1. rhombohedral YAlH6 [#166]: r²SCAN+rVV10 modulus of elasticity in shear 57 GPa, Young's modulus E 139 GPa
2. Be2SiO4 [I-4], temperature: 300: r²SCAN c-axis lattice thermal conductivity at 300 K from the Boltzmann transport equation with r2SCAN 78.06 W/(m·K), ratio of lattice thermal conductivity to coefficient of linear thermal expansion at 300 K (r2SCAN) 20.16 MW/m
3. hexagonal Sc2WOs3(11-22) surface [#194]: LDA WF 4.42 eV
4. rhombohedral TiNb3O6 [#148]: HSE theoretical band gap 1.39 eV
5. orthorhombic YSnGe [#63], spin-orbit: if heavy: the bands' velocities (r²SCAN, with PBEsol's spin-orbit correction) ωp (r2SCAN + SOC correction, if any) 5.18 eV
6. tetragonal CuAl4Sb3Te2 [#119]: r²SCAN compression modulus 56 GPa
7. orthorhombic CaSnO3 [#63], temperature: 300: Boltzmann equation in PET-MAD, on a structure that the potential relaxed and DFT didn't relative coherence contribution to the lattice thermal conductivity at 300 K (BTE, machine-learned potential) 2.54 %, fraction of the scattering of heat-carrying phonons arising from four-phonon (4ph) processes at 300 K in a Boltzmann transport calculation with a machine learning interatomic potential (MLIP) 5.6 %, mean free path above which phonons carry half of the heat at 300 K (Boltzmann transport, machine-learned potential) 26.5 nm, lattice thermal conductivity κa at 300 K (Boltzmann transport, ML potential) 19.01 W/(m·K), BTE-calculated LTC along the b axis at 300 K using a machine-learning force field (MLFF) 8.77 W/(m·K), c-axis phonon thermal conductivity κph at T = 300 K (Boltzmann transport equation, MLFF) 13.11 W/(m·K); vs expt.: CaSnO3 (Pnma): thermal conductivity 0.0333 W/(cm K), or 3.33 W/(m K) (338.6 K, specimen density 5.08 g/cm3, 0.57% water absorption), thermal conductivity 0.0333 W/(cm K) (ceramic, 338.6 K, sample density 5.08 g/cm3, water absorption 0.57%, longitudinal heat flow)
8. hexagonal TlBi2 [#191]: phonons alone in PBEsol, at 300 K, with spin-orbit coupling phonon-limited electrical resistivity at 300 K including spin-orbit coupling 45.72 micro-ohm cm, conduction-electron mean free path at 300 K with spin-orbit effects included 2.9 nm
9. rhombohedral Cs6Sn43H6 [#155]: r²SCAN modulus of elasticity in shear 15 GPa, Young's modulus E 37 GPa
10. tetragonal Ni4Ru2Rh [#139]: r²SCAN modulus of elasticity in shear 116 GPa, Young's modulus E 301 GPa
11. tetragonal Mg4NbRh5 [#83]: r²SCAN modulus of elasticity in shear 69 GPa, Young's modulus E 179 GPa
12. monoclinic PbAs2Po4 [#12]: HSE theoretical min. direct gap 0.35 eV
13. Y5Ir2Pb [I4/mcm]: r²SCAN net magnetic moment μ 0.00 μB per atom
14. cubic MnPdCu6 [#225]: r²SCAN ρ_calc 9.09 g/cc, energy relative to competing phases 99 meV per atom, cohesive energy per atom 3.87 eV per atom, electronic DOS g(EF) 0.37 per eV per atom
15. cubic Fe3Sn(110) surface [#221]: r²SCAN surface energy per unit area 1.60 J/m²
16. CaGaSiAs3 [Cc]: r²SCAN+rVV10 formation energy per atom -0.53 eV per atom